Calculated properties

## reaction Ru(Cp)* → Ru* + (Cp)* on Ru/Si-terminated CsCl-type RuSi(110)
RPBE//rev-vdW-DF2 results
remark: this method puts whole depositions too far uphill
reaction energy with each species adsorbed separately: 2.01 eV

## La–W pair (neutral atoms, isolated), lowest electronic state found, classical scattering by the repulsive part of the potential, by centre-of-mass energy
scalar-relativistic CCSD(T) results
remark: not checked against measurements
elastic momentum-transfer cross section Qm at 100 eV: 5.55 Å²

## rutile SnO2 (P42/mnm), In migration by the interstitial mechanism, path: the lowest for long-range travel along one line, charge +3
HSE06 hybrid DFT results
remark: a rival form or path lies close; not checked against measurements
ΔP_min, lowest principal value of the transition-state elastic dipole tensor less the orientational average of the ground-state one (P > 0 for expansion): -0.8 eV
intermediate principal value of the saddle-point elastic dipole tensor relative to the orientation-averaged ground state (positive = expansive): 0.7 eV
maximum eigenvalue of the elastic dipole difference P_saddle − ⟨Pgs⟩, with ⟨ ⟩ the average over orientations (positive = expansive): 0.7 eV

## a-SiO₂ with an OH site density of 4.1 sites/nm², reaction [C2H3O2]* + Ru(EtCp)(dmpd) → dmpd* + [C2H3O2]Ru(EtCp) (Ru(EtCp)(dmpd) = (2,4-dimethylpentadienyl)(ethylcyclopentadienyl)ruthenium) at a full inhibitor layer of acetic acid (bound by AcOH + OH* → C2H3O2* + H2O; 3.4 per nm²), less one molecule per cell,, 1.45 nm² cell
optB88-vdW//r2SCAN+rVV10 results
remark: not checked against measurements; one patch of a glass that a learned potential made; the slab has a lower form
overall energy change of reaction from isolated reactants to isolated products: 1.82 eV

## the reaction Ru(PF3)* → Ru* + PF3* on Ru(0001) precovered with 5.9 CO per nm², 1.02 nm² cell
RPBE//rev-vdW-DF2 results
remark: this method puts whole depositions too far uphill
reaction energy with each species adsorbed separately: -0.01 eV

## rock salt Al0.67Sc0.33N with Ti on 18.8% of the cation sites and compensating vacancies on 6.25% of the cation sites, stress-free, one quasi-random Al20Sc16Ti9N48 cell
r2SCAN meta-GGA results
remark: the same calculation in HSE06 missed its lab check
calculated bandgap (counting any defect levels): 0.53 eV

## SiH₂Cl₂ + Zn(C₂H₅)₂ → SiHCl₂CH₂CH₃ + ZnH(C₂H₅) (gas-phase ligand exchange)
CCSD(T)//ωB97X-D3(BJ) results
remark: not checked against measurements; its basis overbinds saddles with such heavy atoms, so the barrier is probably too low
activation enthalpy at 298 K relative to the separated reactants on the singlet surface: 96.4 kJ mol⁻¹

## I2 adsorbed at the Si-terminated (011) face of MnP-structured RhSi, with axes b < a < c
detailed balance with unit sticking on rev-vdW-DF2 results
remark: this method missed its lab check on binding energies; some starts fell apart, so it may be short-lived
log10(kd/s⁻¹) for desorption at 200 °C: 3.7
log10(kd/s⁻¹) for desorption at 300 °C: 5.7
log10(kd/s⁻¹) for desorption at 400 °C: 7.0

## gaseous TaCl3(NMe2), name: trichloro(dimethylamido)tantalum
ωB97M-V//ωB97X-D3(BJ) results
positive-ion energy change on relaxing from the neutral's geometry: -0.48 eV

## gaseous ZnCl2(NHMe2), name: dichloro(dimethylamine)zinc
ωB97M-V//ωB97X-D3(BJ) results
remark: not checked against measurements
vertical ionisation energy (VIE): 10.33 eV
adiabatic IP (cation fragments into a weakly bound complex): 8.88 eV
adiabatic electron affinity EA_ad: 0.43 eV
negative-ion vertical detachment energy: 1.73 eV

## Si(001)/nitrided SiO₂/HfO₂ stack, Si atom (bonded to 4 O at 1.60 to 1.62 Å; 1.6 Å into the amorphous SiO2 from the Si/SiO2 interface at the channel's lower face) in a stack
HSE06 ΔSCF results
remark: atoms' shifts narrowly missed their lab check; one small model of the interface; the frozen core made Si's shifts 12% too large in test molecules; includes this model's interface dipole
Si 2p core-level shift with respect to the mean binding energy in the silicon interior: 3.67 eV

## e + SbI₂ → I + SbI+ + 2e (dissociative ionization, gas phase)
r2SCAN-D4//ωB97X-D3(BJ) results
remark: not checked against measurements
minimum energy thermochemically required for the reaction at 0 K: 10.13 eV

## the gas-phase dissociative electron attachment e⁻ + AlO(OH) → Al(OH) + O⁻
PBE0-D3(BJ)//ωB97X-D3(BJ) results
remark: not checked against measurements
minimum energy thermochemically required for the reaction at 0 K: 2.80 eV

## the gas-phase dissociative electron attachment e⁻ + SiCl2(NMe2)2 → SiCl(NMe2)2 + Cl⁻
PBE0-D3(BJ)//ωB97X-D3(BJ) results
remark: not checked against measurements
minimum energy thermochemically required for the reaction at 0 K: 1.29 eV

## lead(II) sulfide (Fm3̄m), coherent twin on (111) whose composition plane is an anion layer
LDA on r2SCAN geometries results
remark: not checked against measurements
fault energy per unit area: 159 mJ/m²

## gas-phase dissociative electron attachment e⁻ + Hf(MeCp)(NMe2)2 → Hf(NMe2)2⁻ + MeCp
PBE0-D3(BJ)//ωB97X-D3(BJ) results
remark: not checked against measurements
minimum energy thermochemically required for the reaction at 0 K: 4.09 eV

## ferroelectric lithium tantalate (R3c), substitutional Sb impurity at the Ta site, in the growth that favours it most, with chemical potentials relative to the elements of -3.04 eV for Sb and -8.51 eV for Ta
r2SCAN with HSE06 band edges results
remark: not checked against measurements
formation energy at the VBM for charge state +2: -0.82 eV
formation energy at the VBM for charge state 0: 0.10 eV
formation energy at the VBM for charge state -1: 4.93 eV
formation energy at the VBM for charge state -2: 9.02 eV
defect formation energy with EF halfway between the VBM and CBM: 0.10 eV

## W on In's site with added H near the interface of amorphous Al2O3 on amorphous In3GaZn2O8, 2.5 Å into the amorphous In3GaZn2O8 from interface 1
HSE06 hybrid DFT results
remark: one site in one model; includes a wider rearrangement of the stack; its depth differs with its charge; not checked against measurements
Eb(H) at EF = EV of a-In₃GaZn₂O₈ (vs. free H atom, Eb > 0 means bound): 5.93 eV
binding energy Eb referenced to an isolated H atom, positive for a bound state, for the Fermi level at the middle of the amorphous In₃GaZn₂O₈ band gap: 4.79 eV
Eb(H) at EF = EC of a-In₃GaZn₂O₈ (vs. free H atom, Eb > 0 means bound): 3.66 eV

## an adlayer of HCOO on Rh(111), 1.01 nm² cell
r2SCAN+rVV10//rev-vdW-DF2 results
remark: at best metastable in rev-vdW-DF2; a forced packing, past saturation; the slab's lower magnetic state isn't used
ΔEf per adsorbate at θ = 10.9 nm⁻² (ref. H₂O(g), CH₄(g), H₂(g)): 2.32 eV
ΔEf per adsorbate at θ = 11.9 nm⁻² (ref. H₂O(g), CH₄(g), H₂(g)): 2.74 eV

## Te–Xe pair (neutral atoms, isolated), lowest electronic state found
scalar-relativistic r2SCAN results
energy of the next electron configuration found above the lowest at 2.6 Å separation: 0.76 eV
energy of the next electron configuration found above the lowest at 2.8 Å separation: 0.07 eV
energy of the next electron configuration found above the lowest at 3 Å separation: 0.44 eV
energy of the next electron configuration found above the lowest at 3.25 Å separation: 0.53 eV
energy of the next electron configuration found above the lowest at 3.5 Å separation: 0.29 eV
energy of the next electron configuration found above the lowest at 3.75 Å separation: 0.16 eV

## Cl2 adsorbed on bare amorphous InGaZnO4, coverage 0.86 per nm², intact
rev-vdW-DF2//r2SCAN+rVV10 results
remark: not checked against measurements; partly dissociated, with a bond stretched by over 18%; one small patch, and a learned potential made the glass; at best metastable, as a reacted form is lower in r2SCAN+rVV10
adsorbate binding energy Eb (more negative = stronger binding): -0.89 eV

## diamond-cubic germanium, interstitial O atom neighboring a Ge vacancy, at the measured lattice, charge -1, spin 1/2, about Cs symmetry, nucleus: O with 2 Ge at 1.84 Å, part of the defect, 2.89 Å from the atom with the most spin
r2SCAN on HSE06 geometries results
remark: probably depends on the cell's size; sensitive to the k-mesh
electric quadrupole interaction constant eQV_zz/h of O-17: -8.93 MHz
atomic spin population (Voronoi partitioning): 0.032 electrons

## gaseous NiO2⁺, doublet, cation of: nickel dioxide
ωB97X-D3(BJ) results
Hirshfeld atomic charge of Ni: 0.71 e
min. signed Hirshfeld charge on one O atom: 0.08 e
most positive oxygen Hirshfeld atomic charge: 0.21 e
Hirshfeld spin population on the Ni atom: 1.20
min. Hirshfeld spin on one O atom: -1.7
maximum Hirshfeld spin population ρs(O): 1.5

## AlN(0001), with OH on three in four of the top Al atoms and H2O on the rest, etch step *Al + *OH + HBr(g) → *Al-Br + H2O(g) (HBr turning OH into H2O), 1.00 nm² cell
transition-state theory on rev-vdW-DF2//r2SCAN+rVV10 results
remark: not checked against measurements; a higher saddle may lie on the way; other bonds change too; the polar slab has an unscreened field; the products lie above the transition state; the saddle covers only a later part of the step; the saddle may be that of another motion; the surface is metastable, as it has a lower form
log10(r/s⁻¹) for barrier crossing per vacant site from the gas at 1 Torr and 250 °C: 4.4
log10(r/s⁻¹) for barrier crossing per vacant site from the gas at 1 Torr and 600 °C: 3.1
decadic logarithm of the rate coefficient in s⁻¹ for passage over the barrier from the path's initial configuration at 25 °C: 6.2
decadic logarithm of the rate coefficient in s⁻¹ for passage over the barrier from the path's initial configuration at 250 °C: 8.8
decadic logarithm of the rate coefficient in s⁻¹ for passage over the barrier from the path's initial configuration at 600 °C: 10.1